First-principles data

compound  symmetry  theory  volume [Å³ per atom]
Zr3MnO  Pm-3m  HISS  17.7
Fr₄BiAsN₄  Fmm2  PBEsol  34.4